At the r2SCAN meta-GGA level, Ag₄La₃Ba [No. 123] shows a reflectance at 450 nm of 43 %, a reflectance at 550 nm of 57 %, a reflectance at 633 nm of 49 % and a reflectance at 650 nm of 48 %.
At the r2SCAN meta-GGA level, Rh₁₂Y₂Si₇ [No. 147] shows a lightness (L*) of 80, a CIELAB a* (+ red, − green) of 0.00, a CIELAB b* of 4 and a CIELAB chroma of 4.